First-principles data

MgBa2As2 (Cmc21), (100) facet, slab thickness = 6.8 Å
functional: HSE06
specific surface energy: 0.8 J/m2

MgMnIn4Se8 (R3m), Bi substituting for Se (next to 3 In and 1 Mg), 1 in 16
functional: r2SCAN
remark: not the ground state
density of electronic states g(E) within roughly 0.4 eV on either side of the Fermi level: 0.173 states/eV per atom
spin polarization near the Fermi level: 45.50 %
net spin magnetization integrated over the cell: 9.115 μ_B
maximum spin magnetic moment on a single atom: 4.525 μ_B

monoclinic sodium antimony disulfide (C2/c), (001) facet, slab thickness = 11.3 Å
functional: PET-OMAD-S+D3(BJ) (machine-learned potential)
specific surface energy: 0.5 J/m2

GaAlZn4Hf10 (Cmmm)
functional: LDA
remark: doubtful: it includes the strain energy of another functional's geometry
formation energy per atom: -0.2 eV per atom

A15 RhCr3, Ni substituting for Cr (NiCr), 1 of 24 replaced
functional: HSE06
remark: doubtful: the cells may differ in a second way, such as a distortion that only some of them made, so their differences needn't come from the stated change
substitutional energy: -1.6 eV

Ga4Ni2Ca3 (C2/m)
functional: PBEsol
lowest optical phonon frequency at Γ (imaginary shown as negative): 44.52 cm⁻¹

TaVC2 (C2/m), (100) facet, slab thickness = 6.5 Å
functional: PBEsol+DMFT
maximum PM-phase persistent d-shell moment: 0.209 μ_B
maximum instantaneous local moment of a d shell: 1.783 μ_B
quasiparticle mass enhancement: 1.151

Rh2NbTa5 (P-4m2)
functional: HISS
density of electronic states g(E) within roughly 0.4 eV on either side of the Fermi level: 0.427 states/eV per atom

CeSbTe (P4/nmm), (100) facet, slab thickness = 8.6 Å
functional: r2SCAN
remark: doubtful: the cell isn't fully relaxed
magnetic moment per atom: 0.3 μB per atom

VWSn (I4/mmm), (110) surface, 6.7 Å film
functional: PBEsol
remark: doubtful
magnetic moment per atom: 0.2 μB per atom

tetragonal diplatinum silicide
functional: r2SCAN
length of lattice vector a: 3.933 angstrom
c lattice constant: 5.995 angstrom
lab value: a = 3.93, c = 5.92 Å (ZrH2 type)

Ti4AgC3 (P63/mmc)
functional: SevenNet-l3i5 (machine-learned potential)
shear modulus (VRH average): 83.70 GPa
isotropic Young's modulus in the Voigt–Reuss–Hill (VRH) scheme: 214.0 GPa
elastic stiffness constant C11: 321.7 GPa
elastic stiffness constant C12: 112.4 GPa
elastic stiffness constant C13: 91.43 GPa
elastic stiffness constant C33: 234.3 GPa